compound	system	theory	total intrinsic atomic orbital charge on the outer waters [e]
[Ta(C₉H₆NO)(OH)₄] in water	octahedral, singlet, ligand bound by 1 phenolic O and 1 ring N; ligand, in any protonation state: 8-hydroxyquinolinate	ωB97M-V/SMD//B3LYP-D4 with 12 explicit outer waters	0.03